Calculated properties

[LDA+SOC] AlAuHf (P6̄m2, hexagonal): electronic density of states near the Fermi level (within about 0.2 eV) = 0.535 states/eV per atom, average vF = 4.616 10⁵ m/s
[PBEsol] Sn₂AuSb (R3m, rhombohedral): formation enthalpy = -0.05 eV atom⁻¹
[PBEsol] NiPd (P3m1, trigonal): longitudinal sound speed in the polycrystalline material = 5.360 km/s, vt (polycrystal) = 2.645 km/s, Debye temperature ΘD from the average sound velocity = 378.7 K
[HSEsol] Al₅Ru₆Nb (C2/m, monoclinic): electronic density of states near the Fermi level (within about 0.4 eV) = 0.462 states/eV per atom
[optB88-vdW] BaGe₃Se₄ (Pm, monoclinic), v_{Se}× (site 4 of 4), 32 atoms per supercell, pure elements as reference (remark: doubtful: it includes the strain energy of another functional's geometry): defect formation enthalpy ΔHf = 2.21 eV
[TM] Ta2WMoSe8 (P1), neutral Mo-on-Se antisite (site 7 of 8), 24-atom cell, from the pure elements (remark: doubtful: it includes the strain energy of another functional's geometry): defect formation enthalpy ΔHf = 4.14 eV
[HSE06] Ag5Cu4 (Fmm2), (010) surface, 5.9 Å film: E_vac − EF = 4.14 eV
[AM05] ZnGePAs (I2₁2₁2₁, orthorhombic) (remark: doubtful: it includes the strain energy of another functional's geometry): formation enthalpy = -0.16 eV atom⁻¹
[LDA] (112̄0)-oriented SnInI₃ surface (R3̄, rhombohedral), thickness t = 8.0 Å: electron affinity χ = 3.81 eV
[r2SCAN] Ba4SbTe2Br (I4/mmm): unit-cell parameter a = 7.002 Å, unit-cell edge length c = 14.13 Å
[rev-vdW-DF2] (112̄0)-oriented BiSn₃LiTe₅ surface (R3m, rhombohedral), thickness t = 8.8 Å: electron affinity χ = 4.11 eV
[r2SCAN] Cd₄SeTe₃ (Pc, monoclinic), Bi_{Te} (site 2 of 3), 1-in-12 replacement: unit-cell parameter a = 7.951 Å, lattice parameter b = 9.106 Å, unit-cell edge length c = 7.937 Å, average nearest-neighbor distance at the 4-coordinate dopant site = 2.857 Å, relative change in volume per atom = 0.406 %
[HSE06] (110)-oriented Ti₃HfSi₄ surface (Pmc2₁, orthorhombic), thickness t = 8.3 Å: electronic density of states near the Fermi level (within about 0.2 eV) = 0.428 states/eV per atom
[HSE06] (001)-oriented NbHf₂C₃ surface (I4/mmm, tetragonal), thickness t = 20.4 Å: electronic density of states near the Fermi level (within about 0.2 eV) = 0.153 states/eV per atom
[LDA] marcasite-type ruthenium dinitride, Ni_{Ru}, 1-in-8 replacement (remark: doubtful: it includes the strain energy of another functional's geometry): substitutional energy = 0.32 eV
[MACE-MPA-0 (machine-learned potential)] Co₂RbSe₂ (I4/mmm, tetragonal): G_Hill = 19.00 GPa, Hill-averaged Young's modulus = 47.47 GPa, C11 = 68.11 GPa, C12 = 22.90 GPa, C13 = 18.29 GPa, C33 = 39.97 GPa
[HSE06] Mn5Si3-type Zr₅Si₃, Cd_{Si}, 1-in-12 replacement: substitutional energy = 2.75 eV
[r2SCAN+SOC] (001)-oriented SnRu₆Hf₅ surface (Immm, orthorhombic), thickness t = 6.8 Å (remark: doubtful: it includes the strain energy of another functional's geometry): surface formation energy = 2.77 J m-2
[r2SCAN] Zn₇S₃TeSe₃ (Cm, monoclinic): electron band mass = 0.15 mₑ
[HSE06] MgLu2TiO6 (P21/c), Bi substituting for Ti, 1 in 4: calculated largest energy gap near the Fermi level = 2.369 eV, calculated energy of the lowest unoccupied state relative to the highest occupied state = 1.229 eV, total spin moment ms of the cell = 1 μ_B, largest atomic spin magnetic moment = 0.184 μ_B
[r2SCAN] NbTaK₂O₆ (I4mm, tetragonal), vanadium dopant on a Nb site, 1-in-4 replacement: unit-cell parameter a = 5.642 Å, unit-cell edge length c = 8.002 Å, average nearest-neighbor distance at the 6-coordinate dopant site = 1.946 Å, relative change in volume per atom = -0.910 %
[r2SCAN] (110)-oriented MnP-type platinum silicide surface, thickness t = 9.1 Å: E_vac − EF = 4.86 eV; vs experimental value: PtSi (Pnma): work function 4.97 eV
[MS-B86bl] B2 RuAl (Pm-3m), Li substituting for Al, 1 in 16: electronic density of states near the Fermi level (within about 0.4 eV) = 0.813 states/eV per atom
[PBEsol] AlCu₂Ba, (112̄0) surface slab, about 13 Å thick, orientation given in the ordered crystal's axes, with lanthanum in place of the outermost barium: E_vac − EF = 3.91 eV
[PBEsol+DMFT] (110)-oriented NiCoAs surface (F4̄3m, cubic), thickness t = 5.7 Å: long-time d-shell moment in the paramagnet (maximum over sites) = 0.698 μ_B, highest instantaneous on-site magnetic moment of the d electrons = 1.487 μ_B, quasiparticle mass renormalisation = 2.107
[PBEsol] Ti₂Ca₂BaH₁₄ (I4/mmm, tetragonal), v_{H}× (2-fold site), 38 atoms per supercell: total spin moment ms of the cell = 1 μ_B, largest atomic spin magnetic moment = 0.388 μ_B
[LDA] (100)-oriented Al₂Ag₂Ba surface (I4/mmm, tetragonal), thickness t = 6.7 Å: E_vac − EF = 2.82 eV
[LDA] (100)-oriented UAsTe surface (P4/nmm, tetragonal), thickness t = 6.1 Å: electronic density of states near the Fermi level (within about 0.2 eV) = 2.863 states/eV per atom, spin polarization near the Fermi level = 97.32 %, largest atomic spin magnetic moment = 2.188 μ_B
[PBEsol] WNbTa₂Si₈ (P2/m, monoclinic), vanadium dopant on a Ta site (site 2 of 2), 1-in-8 replacement: electronic density of states near the Fermi level (within about 0.4 eV) = 0.253 states/eV per atom
[optB88-vdW] TaGe2 (P3212), neutral Ta vacancy, 27-atom cell: electronic density of states near the Fermi level (within about 0.4 eV) = 0.344 states/eV per atom
[PBEsol+SOC] CaLaCo4As4 (P4/mmm): calculated band gap = 0.00 eV
[AK13] ZnMg₄SSe₄ (P1, triclinic): electron band mass = 0.40 mₑ